With r2SCAN+rVV10, we obtain for the (211) surface of antipolar orthorhombic (Pbca) Hf0.5Zr0.5O2 (long axis a, with water at a chemical potential of -1.5 eV from a free molecule's energy at 0 K, lowest termination found) (remark: not checked against measurements) a water coverage of 4.4 H2O per nm².